r²SCAN-D4//rev-vdW-DF2 predicts that solid Os(C5Me5)H5 (molecular crystal, space group P21212, 4 formula units per primitive cell) (remark: the same calculation in rev-vdW-DF2 missed its lab check on differences between like compounds) has a static energy of sublimation ΔE_sub, phonons and molecular vibrations excluded of 84.2 kJ/mol, a ΔH_subl at T = 298 K of 78.5 kJ/mol and a dispersion component (D4) of the static energy of sublimation of 51.3 kJ/mol. rev-vdW-DF2 gives solid Cr(C4H7)(C5H5)(CO)2 (C4H7 has SMILES C=C([CH2-])C) (molecular crystal, space group P21/c, 4 formula units per primitive cell) (remark: this method missed its lab check on differences between like compounds; this functional's sublimation energies depend on the pseudopotentials) a static energy of sublimation ΔE_sub, phonons and molecular vibrations excluded of 101.0 kJ/mol, a ΔH_subl at T = 298 K of 94.8 kJ/mol, a static sublimation energy without molecular relaxation of 103.6 kJ/mol and a conformational energy change from the in-crystal to the relaxed gas-phase geometry of -2.6 kJ/mol. PBE0-D4//rev-vdW-DF2 gives the sublimation Zr2(hmds)2(NMe2)4Cl2(s) → Zr2(hmds)2(NMe2)4Cl2(g) (molecular crystal, space group C2/c, 2 formula units per primitive cell) (remark: the same calculation in rev-vdW-DF2 missed its lab check on differences between like compounds) a static energy of sublimation ΔE_sub, phonons and molecular vibrations excluded of 140.9 kJ/mol, an approximate solid-to-gas enthalpy change at 298 K (static energy change − 2RT) of 135.9 kJ/mol and a dispersion component (D4) of the static energy of sublimation of 172.0 kJ/mol. rev-vdW-DF2 predicts that solid Sm(C4H14NSi2)3(thf)2 (C4H14NSi2 has SMILES C[SiH](C)[N-][SiH](C)C) (molecular crystal, space group P21/c, 4 formula units per primitive cell) (remark: this method missed its lab check on differences between like compounds; this functional's sublimation energies depend on the pseudopotentials) has a static energy of sublimation ΔE_sub, phonons and molecular vibrations excluded of 172.2 kJ/mol, an approximate solid-to-gas enthalpy change at 298 K (static energy change − 2RT) of 167.2 kJ/mol, a static sublimation energy without molecular relaxation of 179.1 kJ/mol and a conformational energy change from the in-crystal to the relaxed gas-phase geometry of -6.9 kJ/mol.